* WNiGa (space group Cmmm): SevenNet-l3i5 (machine-learned potential) (remark: doubtful: it relaxed to a cell whose proportions differ from the given one's by over 8%) frequency of the lowest Γ-point optical mode (negative values denote imaginary frequencies) 80.18 cm-1
* Al5 In1 N6 (space group P3m1), biaxial ε_∥ = -3%, (0001) plane: GW (G0W0@PBE) calculated band gap 2.35 eV
* Bi2 O1 Sr4 (space group I4/mmm): SevenNet-0 (machine-learned potential) volume 32.2 Å^3/atom
* Rh1 Sn2 (space group Fddd): PET-MAD-S 1.6 (machine-learned potential) formation enthalpy -0.32 eV/atom